DFT results

| Compound | Space group | Case | Functional | Work function φ [eV] |
|---|---|---|---|---|
| MnMo2B2(211) slab | P4/mbm | - | r2SCAN meta-GGA | 4.39 |
| ReUB3(10-10) slab | P6_3/mmc | - | r2SCAN meta-GGA | 3.88 |
| AlAuNi2(111) slab | P4/mmm | NM calculation | r2SCAN meta-GGA | 5.02 |
| GaPt4Ni3(001) slab | I4/mmm | - | DFT-LDA | 4.83 |
| NiHf4Ge4(112) slab | C2/m | NM calculation | r2SCAN meta-GGA | 4.30 |
| ordered Hf0.25Ti0.75(0001) slab | P6_3/mmc | - | DFT (PBEsol) | 4.44 |
| CaPdIn2 | Cmcm | (130) surface | r2SCAN meta-GGA | 3.74 |
| Cr7Mo(01-15) slab | R-3m | - | r2SCAN meta-GGA | 3.95 |
| V3W4Mo4 | C2/m | (80-1) surface | r2SCAN meta-GGA | 4.71 |
| MoNb2Hf(103) slab | Immm | - | r2SCAN meta-GGA | 3.65 |
| NiZn4 | I4/m | (110) surface, no spin | r2SCAN meta-GGA | 3.76 |
| NbThC2(10-14) slab | R-3m | - | r2SCAN meta-GGA | 2.68 |
| PtPdMo3N(201) slab | P2_13 | - | r2SCAN meta-GGA | 4.40 |
| Sn2Hf5(0001) slab | R-3m | - | r2SCAN meta-GGA | 3.66 |
| WCr2 | I4/mmm | (110) surface | r2SCAN meta-GGA | 4.78 |
| BiPdBa(11-22) slab | P-6m2 | - | r2SCAN meta-GGA | 2.79 |
| Co2Th5(11-1) slab | C2/c | NM calculation | r2SCAN meta-GGA | 3.17 |
| Pt2Te3 | R-3m | (0001) surface | r2SCAN+D4 | 4.62 |
| BiSnK2(010) slab | Pbcm | - | r2SCAN+rVV10 | 1.69 |
| Pr3SiS2(103) slab | Immm | - | r2SCAN+rVV10 | 2.98 |
| Ti4N3(201) slab | C2/m | - | r2SCAN meta-GGA | 3.35 |
| cubic Laves phase Co2Zr(331) slab | - | - | r2SCAN meta-GGA | 3.91 |
| L11 PtPd(02-21) slab | - | - | r2SCAN+rVV10 | 5.39 |
| LuAgSb2 | P4/nmm | (111) surface | r2SCAN meta-GGA | 4.35 |